First-principles data

an uncharged 180° domain wall in an SnS-type monolayer of SiTe, started on a row with an upper metal, two walls per 6 cells by r2SCAN+rVV10 (remark: not checked against measurements; the wall may be at a saddle, and functionals differ widely) → maximum polar displacement between domain walls normalized to the single-domain value 0.56